Computed values

At the transition-state theory on r²SCAN+rVV10 level, the reaction OMe* + H* → MeOH (ligand's removal by adsorbed hydrogen; following MeOH → OMe* + H*) on pristine Co(0001) surface (0.84 nm² supercell) (remark: not checked against measurements) shows a base-10 logarithm of the rate constant (s⁻¹) at 100 °C, with the start of the path as the reference state of -7.4, a base-10 logarithm of the rate constant (s⁻¹) at 200 °C, with the start of the path as the reference state of -2.9, a base-10 logarithm of the rate constant (s⁻¹) at 300 °C, with the start of the path as the reference state of 0.1 and a base-10 logarithm of the rate constant (s⁻¹) at 400 °C, with the start of the path as the reference state of 2.2. According to r²SCAN, oxygen interstitial at the As-core 30-degree Shockley partial in BAs (boron monoarsenide) (F4̄3m) (Burgers vector 1/6⟨112⟩, line along ⟨110⟩, glide plane (111), core structure: glide set, with its core atoms paired along the line, one defect per 13.5 Å of line) has a shortest interatomic distance from O in the bulk crystal (charge state 0) of 1.38 Å, a Löwdin atomic charge on O in the bulk (q = 0) of -0.59 e and a relaxation volume Ω_rel in the bulk for charge state 0 of 12.5 Å^3. According to HSE06 ΔSCF on r²SCAN+rVV10 geometries, a surface Si atom (bonded to 3 Si, and to N of the adsorbate; 1.9 Å below the adsorbate-free surface's top heavy atom) beside reacted tBuNH2 (bonded to the surface, from which Cl came loose) on chlorine-passivated Si(100)-2×1 surface with a single Cl on every dimer atom (surface coverage 0.85 nm⁻²) (remark: other products may be lower) has a Si 2p3/2 binding energy (referenced to the vacuum level of the adsorbate-free surface, calibrated to one measured line) of 106.19 eV and a Si 2p3/2 binding energy shift relative to the substrate peak of 1.12 eV. At the r²SCAN molecular dynamics level, the recoil ejection of HfCl3 from the surface of chlorinated monoclinic-phase HfO₂(1̄11), 2.3 nm⁻² terminal Cl plus 6.9 nm⁻² bridging Cl (outward-normal kick to the whole HfCl₃ group incl. shared ligands, 4 Hf-O and 5 Cl-Hf bonds to the surface, Hf 2.16 Å below the highest atom, 1.31 nm² cell, 0 K, one trajectory, 17.21 eV recoil) (remark: may be off, as the trajectory didn't conserve energy well) shows an out-of-plane translational kinetic energy of the HfCl₃ group at time 15.9 fs of 14.85 eV, an out-of-plane translational kinetic energy of the HfCl₃ group at time 32.57 fs of 11.66 eV, an out-of-plane translational kinetic energy of the HfCl₃ group at time 52.89 fs of 9.31 eV, an out-of-plane translational kinetic energy of the HfCl₃ group at time 73.44 fs of 7.30 eV, an out-of-plane translational kinetic energy of the HfCl₃ group at time 97.57 fs of 5.29 eV and an out-of-plane translational kinetic energy of the HfCl₃ group at time 124.53 fs of 3.72 eV.